Calculated properties

formula	symmetry	system	theory	remark	result
Co2Lu2Mg3Y2	P2/m, monoclinic	-	DFT-PBEsol	-	atomic volume 22.4 Å³ per atom
MnCN2 (manganese carbodiimide)	P6_3/mmc, hexagonal	on the lattice of CoCN2	PBEsol+SOC	-	magnetic moment 0.73 μB per atom
InOSe2Y	P4/nmm, tetragonal	-	DFT-PBEsol	-	bulk modulus B_0 77 GPa
Al2AsBiH2Rb2	Pm, monoclinic	-1.6% uniaxial strain along [010]	LAK	-	calculated energy band gap 1.75 eV
CMn3N2Ti9	P-3m1, trigonal	-	MACE-MPA-0 (machine-learned potential)	-	stiffness matrix element C44 75.72 GPa; Hill-averaged Poisson ratio 0.285; polycrystalline longitudinal elastic wave velocity v_l 6.917 km/s; speed of sound (shear waves, polycrystal) 3.792 km/s; Debye characteristic temperature from elastic data 524.6 K
AuNaTe2	C2/m, monoclinic	-	DFT-PBEsol	-	average DOS within approximately ±0.2 eV of the Fermi level 0.173 states/eV per atom; mean carrier speed at the Fermi energy 8.924 10⁵ m/s
Au7Cu	Fmmm, orthorhombic	-	PET-OMat-S (machine-learned potential)	-	lowest optical-branch frequency at the BZ center (negative for an imaginary mode) 30.11 cm⁻¹
ZnO2	Pa-3	+2% uniaxial strain along [110]	DFT (r2SCAN)	-	median of the optical transition energies 9.991 eV; strain energy per atom 2.115 meV per atom; σ_uniaxial (tensile > 0) 3.520 GPa
NaLiPb2Cl6	R3	-	DFT (LDA)	-	hole eff. mass (directional harmonic avg.) 2.116 mₑ
AlCsO8Se2	P-3m1, trigonal	at 8 GPa	hybrid DFT (HSE06)	-	absorption edge at α = 10 μm⁻¹ 6.746 eV; reflectance at 589 nm 6.313 %; real part of the complex refractive index at 589 nm 1.671; 589 nm extinction coefficient 0.000; real part of the complex refractive index at 193 nm 1.965; 193 nm extinction coefficient 0.025
Mn3Fe2Pd	P3m1	-	DFT-PBEsol	not the ground state; doubtful	stiffness matrix element C13 93.74 GPa; stiffness matrix element C33 433.6 GPa; stiffness matrix element C44 104.7 GPa; maximum local spin moment 1.415 μB; Hill-averaged Poisson ratio 0.251; polycrystalline longitudinal elastic wave velocity v_l 6.414 km/s
CuMgScZn	P-43m, cubic	-	SCAN+rVV10	doubtful: it includes the strain energy of another functional's geometry	energy relative to the ordered F-43m structure 53.44 meV per atom